Simulation summary

At the Boltzmann equation in PET-MAD, on a structure that the potential relaxed and DFT didn't level, 2H-barium nickelate (temperature: 300) shows a mean lattice thermal conductivity κL at 300 K (BTE, machine learning potential) of 17.01 W/(m·K), a largest principal value of the lattice thermal conductivity tensor at 300 K (machine learning interatomic potential, phonon BTE) of 45.23 W/(m·K), a lowest directional lattice thermal conductivity at 300 K from the Boltzmann transport equation with a machine-learning interatomic potential of 2.90 W/(m·K), a MLIP-based Boltzmann-transport lattice thermal conductivity anisotropy (highest/lowest direction) at 300 K of 15.57, a mean lattice contribution to the thermal conductivity at 300 K with all elements monoisotopic (Boltzmann equation, machine-learnt potential) of 18.09 W/(m·K) and a mean relative phonon linewidth at 300 K (BTE, machine-learning potential) of 1.5 %.